Calculated properties

Task: estimate the PBEsol ΔSCF on r2SCAN geometries result for N substituting for O complexed with Cl substituting for O in cuprite (Cu2O) (charge 0, atom: Cl with 4 Cu at 2.14 to 2.80 Å, part of the defect) (remark: such values missed their lab check, which had only other elements).
Answer: core-level Cl 2p binding-energy shift (relative to Cl on O's site at charge +1) -1.35 eV